compound	space group	case	theory	remark	result
an O vacancy holding one H in amorphous Ga-Sn-Zn oxide (Ga:Sn:Zn = 1:2:4)	-	mean over sites	HSE	a learned potential made the glass; not checked against measurements; leaves out levels buried in the valence band, so may be too shallow; some of its traps are shallow in r2SCAN, and may ionise in a larger cell	filled Kohn-Sham defect level relative to the conduction band minimum (charge -1) -1.14 eV
otherwise H-covered Al0.5Ga0.5N(0001)	-	reaction NH3(g) + CH3* → NH2* + CH4(g) (exchange with a surface group; the molecule's H atom bonds to the surface group's C atom, and the rest of the molecule stays on the surface) at a surface Ga atom, H on three top atoms in four, a neighbouring Ga bears H, 1.02 nm² cell	r2SCAN+rVV10	not checked against measurements; one random arrangement of the alloy	adsorption energy before reaction (negative if bound) -2.44 eV; reaction energy (from the separated reactants to the separated products) -1.12 eV; reaction energy (from the separated reactants to the adsorbed products, before desorption) -1.50 eV; desorption energy of the gaseous product 0.38 eV
interstitial W atom in organosilicate glass (SiCOH) with a single methyl group per Si	-	charge +1, Fermi level at mid-gap, mean over cells' lowest sites	r2SCAN+rVV10 on r2SCAN geometries	not checked against measurements; the glass is a bond-switching model	solution energy (against bulk W) 5.52 eV; solution energy (against a free W atom) -2.83 eV
t-phase Hf0.5Zr0.5O2 (space group P42/nmc) with 3.12 cation% Y and 3.12 cation% P	-	stress-free, one quasi-random Hf15Zr15YPO64 cell	r2SCAN+rVV10	not checked against measurements	mean optical permittivity 4.84
Pca2₁ HfO2 with 6.25% Sc on cation sites, compensated by vacancies on 1.56% of O sites	-	(111) film at 0% biaxial strain, one quasi-random Hf30Sc2O63 cell, uniform polarization reversal with the polar and spacer layers swapping roles	r²SCAN	the same calculation in r2SCAN+rVV10 missed its lab check; real films switch at far lower fields	intrinsic coercive field from the path's steepest slope (forward) 15.9 MV/cm; intrinsic coercive field from the path's steepest slope (backward) 14.7 MV/cm
bare Ta(110) surface	-	O atom (bonded to H and C, and to 2 Ta of the surface) of intact adsorbed iPrOH, coverage 0.81 per nm²	r2SCAN ΔSCF on r2SCAN+rVV10 geometries	at best metastable, as a reacted form is lower	core-level O 1s binding energy (from the Fermi level, calibrated to one measured line) 533.65 eV
Al1 Ni1	Pm-3m	In diffusion by exchange with a vacancy, starting from In on Ni's site and a vacancy of Ni, whose lowest pair has In moved to Al's site	r²SCAN	not checked against measurements; an upper bound; activation energies built on it missed their lab check	migration barrier (in all three dimensions) 2.76 eV; top of the highest hop in which the guest moves (above the lowest guest-vacancy pair) 1.33 eV
4H-SiC	-	interstitial H paired with a C vacancy, on the quasi-cubic site of C, net spin 1 μB at charge 0 and 0 μB at charge -1	r2SCAN + one-dimensional multiphonon theory with HSE06 coupling	such values missed their lab check badly, and real capture can be far faster	direct multiphonon capture cross-section at 300 K (electron capture at charge 0) 2.5e-15 cm²
amorphous HfO2 with 6.7 F per nm²	-	surface O atom (bonded to 3 Hf, and to Al of the adsorbate; 3.1 Å below the adsorbate-free surface's top heavy atom) beside intact adsorbed AlMe2Cl, coverage 0.84 per nm²	r2SCAN ΔSCF on r2SCAN+rVV10 geometries	its lab check passed, but had no case like this; one small patch, and a learned potential made the glass; the surface is metastable, as it has a lower form	core-level O 1s binding energy (from the vacuum level of the adsorbate-free surface, calibrated to one measured line) 536.63 eV; core-level O 1s binding-energy shift (relative to the substrate's own line) 1.00 eV; initial-state part of the O 1s shift (relative to the substrate's own line) 0.79 eV; final-state (screening) part of the O 1s shift (relative to the substrate's own line) 0.21 eV
wurtzite ZnO	-	Tc substituting for Zn, charge +1, spin 2, about Cs symmetry, nucleus: O with 3 Zn at 1.95 to 1.98 Å and 1 Tc at 2.19 Å, 2.19 Å from the atom with the most spin	PBEsol on HSE06 geometries	-	isotropic ¹⁷O hyperfine coupling a -22.9 MHz; axial ¹⁷O hyperfine coupling b (A∥ = a + 2b) -1.52 MHz; quadrupole coupling eQVzz/h of ¹⁷O -0.59 MHz; net spin on the atom (in its Voronoi cell) 0.156 electrons
a-GaZnO (Ga:Zn = 1:1)	-	Ga atom (bonded to 4 O; 3.32 Å from the defect) at an O vacancy (charge +2; the missing O was bonded to 2 Ga and 1 Zn; nearest metals Zn at 1.6 Å, Ga at 2.2 Å, Ga at 2.6 Å, Zn at 3.2 Å and Ga at 3.3 Å)	r²SCAN	such values missed their lab check; a learned potential made the glass; includes a lasting rearrangement of the glass	quadrupole coupling C_Q of ⁷¹Ga -15.0 MHz; field-gradient asymmetry η 0.86
hydroxylated alpha-phase Al2O3 (0001) with 15.3 × 10¹⁴ bridging OH groups per cm²	-	O atom (in a molecule with no bond to the surface; bonded to C; accepting 2 H bonds from O) of intact adsorbed butanal, coverage 0.73 per nm²	r2SCAN ΔSCF on r2SCAN+rVV10 geometries	not checked against measurements; less sure, as electrons probably drifted into a level that the hole pulls down	core-level O 1s binding-energy shift (relative to O bonded to C in gaseous butanal) -1.51 eV; final-state (screening) part of the O 1s shift (relative to O bonded to C in gaseous butanal) -1.48 eV
GaF3(01-12) carrying one additional GaF3 formula unit	-	ligand transfer F* + Hacac → acac* + HF, which hands acac to the added Ga atom (originally bonded to 6 F), 2.01 nm² cell	r2SCAN+rVV10	this method missed its lab check on barriers; a bond has opened before the start, over an unknown barrier; a higher saddle may lie on the way; the barrier may be largely the molecule's release from another site; the product has a lower form	overall barrier (largest rise from any state to a later one, desorption included) 1.66 eV
a-InGaO (In:Ga = 2:1)	-	O atom (bonded to 2 In and 1 Ga; 2.57 Å from the defect) at an O vacancy holding one H (charge +1; as H on metal; the missing O was bonded to 4 In; nearest metals In at 2.1 Å, In at 2.1 Å, In at 2.4 Å, In at 2.5 Å and Ga at 3.4 Å)	HSE06 on r2SCAN geometries	such values missed their lab check; a learned potential made the glass	quadrupole coupling C_Q of ¹⁷O 4.16 MHz
SiCl3 on NiSi2(111) with Si termination and an Ni precoverage of 15.6 per nm²	-	1.15 nm² cell	rev-vdW-DF2	this method missed its lab check on clean surfaces	formation energy (against HCl(g), SiH4(g) and H2(g)) -4.12 eV; change in adsorption energy from the clean surface (positive if weaker) -0.80 eV
Si(100)-(2×1), with one H on each dimer atom	-	band of the C-C stretch of CH bonded to two C and Ru (the lower in wavenumber of 2 such; one mode per cell) at the reacting site after the step Si-H* + RuCp2 → Si-Ru(C5H5)* + CpH, 1.2 nm² cell	GGA-PBEsol	the product may have lower forms	mean length of the stretching bonds 1.435 Å
bare Co(0001)	-	reaction W(CO)5* → W(CO)4* + CO* (further dissociation; following W(CO)6 → W(CO)5* + CO*; the grafted W is bonded to three Co of the surface), 0.84 nm² cell	r2SCAN+rVV10	the saddle may be that of another motion	zero-point correction to the activation barrier (from the start of the path) -0.01 eV
nitrogen vacancy near the interface of silicon (111) with Si3N4	-	3.2 Å into the amorphous Si3N4 from interface 1, at a site bonded to 3 Si	r²SCAN	one site in one model; shallow levels aren't counted	stable charge with the Fermi level at the VBM of Si 1 e; stable charge with the Fermi level at the CBM of Si -1 e
Ga dangling bond (backed by three As) with Ge in place of the Ga near the interface of Al2O3 on In0.5Ga0.5As(110)	-	0.8 Å into the In0.5Ga0.5As from interface 2, the lower (110) face of In0.5Ga0.5As against Al2O3	HSE	one site in one model; this method missed its lab check	transition level above valence band of In0.5Ga0.5As (+2/+1) 0.01 eV; transition level above valence band of In0.5Ga0.5As (+1/0) 0.20 eV
Ge(111), with one H on each top Ge atom, after adsorbing 0.8 HCl per nm²	-	removal of one surface atom as GeCl(g), 1.25 nm² cell	r2SCAN+rVV10	not checked against measurements; a rebuilt layer, which a real surface needn't reach; an upper bound	removal energy (at the easiest site found, with any ligands taken from the surface) 5.15 eV
clean nickel (111) surface	-	ordered monolayer of the phosphonic acid C8H19O3P (R-PO(OH)2 → RPO3* + H2, R = octyl), 3.21 molecules per nm², 1 per cell	rev-vdW-DF2	not checked against measurements; uncertain by about 0.2 μB	change in the ferromagnetic slab's spin moment on coating 0.4 μB per molecule
Ca adatom on free-standing 1H-MoSe2 monolayer with a Mo monovacancy	-	-	RPBE on r2SCAN+rVV10 geometries	not checked against measurements; leaving the opening costs more	barrier to pass through the sheet from its deepest site 1.97 eV
polar Pca2₁ phase of ZrO2 with 6.25 cat.% Ca and 12.5 cat.% Nb	-	stress-free, one quasi-random Zr26Nb4Ca2O64 cell, uniform polarization reversal through the tetragonal structure	r²SCAN	the same calculation in r2SCAN+rVV10 missed its lab check; real films switch at far lower fields	intrinsic coercive field from the path's steepest slope (forward) 9.0 MV/cm; intrinsic coercive field from the path's steepest slope (backward) 9.2 MV/cm
antimonselite (Sb2Se3)	-	interstitial Mg	r2SCAN+rVV10 with HSE06 band edges	a lower state may be missing	transition level above valence band (+2/0) 1.02 eV; transition level below conduction band (+2/0) 0.40 eV
reaction AlH2(N(CH3)2)* → AlH2* + N(CH3)2* on Al/Cu-terminated η2-CuAl(001) (axes b < c < a)	-	-	r2SCAN+rVV10//rev-vdW-DF2	the same calculation in rev-vdW-DF2 missed its lab check	activation barrier from the adsorbed reactant 1.27 eV; energy of the transition state relative to the gas-phase reactant -1.64 eV
amorphous phase of In-Ga-Zn-O with 3:2:1 cation stoichiometry	-	Ga atom (bonded to 5 O; 2.38 Å from the defect) at an O vacancy with two H 2.1 and 4.1 Å away (charge +2; as one H on metal and a hydroxyl; the missing O was bonded to 1 In and 2 Ga; the metals nearest to the vacant site are Ga at 2.4 Å, In at 2.5 Å, Ga at 2.6 Å, In at 3.2 Å and In at 3.3 Å)	HSE06 on r2SCAN geometries	such values missed their lab check; a learned potential made the glass	quadrupole coupling C_Q of ⁷¹Ga 10.2 MHz
Q³ α-cristobalite SiO2(101) surface (4.9 SiOH nm⁻²)	-	band of the O-H stretch of hydrogen-bonded OH bonded to Si (the higher in wavenumber of 2 such; one mode per cell) at the reacting site after the step Hf-O-H* + AlMe3 → Hf-O-AlMe2* + CH4 (earlier: HfCl4 binds at O-H and loses Cl as HCl, then H2O replaces the grafted group's Cl with OH, releasing HCl (three times)), 1.6 nm² cell	rev-vdW-DF2	not checked against measurements; the product may have lower forms	infrared intensity (per cell, field normal to the surface) 130 km/mol
the aqueous cleavage of the Si-N bond of Si(CH3)(OH)2-NHSiH3 (a cluster model of SiCN) by HF with HCl	-	3 further explicit waters, etchant at 1 mol/L, its parts already together, associative path	ωB97M-V/C-PCM//B3LYP-D4	this method missed its lab check; ωB97M-V's Si-N barriers are far below those from measured etch rates	Gibbs energy barrier at 25 °C (largest rise from the reactants or any minimum reached first) 25.4 kJ/mol; log10 of the Eyring rate per bond in s⁻¹ (25 °C, 1 mol/L of preassociated etchant) 8.3
a-HfO2/a-In3GaZn2O8 stack	-	Hf atom (bonded to 7 O at 2.03 to 2.22 Å; 2.1 Å from the defect's centre; 6.1 Å into the amorphous HfO2 from the other interface) at an O vacancy (charge +2; 4.4 Å into the amorphous HfO2 from the interface) in a stack	HSE06 ΔSCF	atoms' shifts narrowly missed their lab check; one small model of the interface; includes a wider rearrangement of the stack; atoms move off their sites; the defect has rebonded away from its first site; the frozen core made Hf's shifts 21% too large in test molecules	core-level Hf 4f binding-energy shift (relative to the mean line inside the amorphous HfO2 without the defect) 0.26 eV
amorphous SiO2 with one OH group to six Si (modelled as Si36O75H6)	-	reaction Si-O + HBr → Si-Br + H-O of one molecule with one Si-O bond, at one 1.63 Å bond picked for a low transition state, with the attacked Si bonded to 4 O, and the leaving O to 2 Si at an angle of 136° to the bond	r2SCAN on r2SCAN+rVV10 geometries	barely checked against measurements; the glass is a bond-switching model; probably about 0.2 eV too low, to judge by coupled cluster on molecules	transition-state energy (relative to the free gas and the empty glass) 0.99 eV; activation barrier (from the molecule's lowest state beside the bond) 0.92 eV
Nb1 Si2	P6_222	Li substituting for Nb	PBEsol on r2SCAN geometries	not checked against measurements	solution energy (against bulk Li and bulk Nb) 2.51 eV
TiN	Fm-3m	A step (close-packed, with a square microfacet) on the Ti-ended (111) surface, unreconstructed, one layer high, from the vicinal (112) surface with terraces 6.9 Å wide, second lowest-energy edge termination in PBEsol at midway chemical potentials, whose least coordinated atom is Ti with 3 neighbours, with 0.33 more N atoms per period than the crystal and its terraces would have	GGA-PBEsol	the same calculation in r2SCAN+rVV10 missed its lab check; the unreconstructed terrace may be unstable against steps	step formation energy per period (chemical potentials midway between the pure elements' limits) -414 meV; step formation energy per length (chemical potentials midway between the pure elements' limits) -139.1 meV/Å; step formation energy per period (Ti-rich, at pure Ti's chemical potential) 234 meV; step formation energy per period (N-rich, at pure N's chemical potential) -1062 meV